Computed values

compound  system  method  remark  guest harm. vib. freq. (highest, glass fixed) [cm^-1]  harmonic vibrational frequency of the guest's 2nd highest mode with the glass atoms frozen [cm^-1]  rigid-host harmonic frequency ω of guest mode 3 (in descending order of frequency) [cm^-1]  4th highest harmonic vibrational wavenumber of the guest in the rigid glass [cm^-1]  5th highest harmonic vibrational wavenumber of the guest in the rigid glass [cm^-1]  6th highest harmonic vibrational wavenumber of the guest in the rigid glass [cm^-1]
bridged organosilica glass (SiCOH) with 25% CH₂ and 75% O bridges (simulated as Si₃₂C₁₆O₄₈H₃₂)  one HF molecule, most stable site in a single supercell, center 2.44 Å from the nearest unperturbed host atom, shortest guest–host distance d(H–O) = 1.61 Å, static  r²SCAN+rVV10  the glass is a bond-switching model  3290  880  770  210  100  60